K2Mn(SO4)2·2H2O [P-1], (010) surface, ending in H over O, from the bulk band edges | r2SCAN+U | E_vac − E_VBM: 5.94 eV
H7 N2 O5 P1 V1 [P21], (10-1) slab, terminated by HO over N, from the bulk band edges | HSE | E_vac − E_VBM: 6.61 eV
Ca1 Cu1 S3 Y1 [Cmcm], (001) slab, terminated by a half layer of CaCuS over S, from the bulk band edges | HSE | E_vac − E_VBM: 5.52 eV
cubic CdS [F-43m], (110) slab, terminated by CdS over CdS, from the bulk band edges | HSE | E_vac − E_VBM: 6.64 eV; vs measured: CdS (phase not stated): ionisation energy = 6.7 eV (single crystal, (110) face, 1x1 surface)